Simulation summary

Formula; Symmetry; Functional; Mixing energy relative to GeO2 and SnO2 in the P3221 structure [meV per atom]
SnGe2O6; C2; LDA; -6.642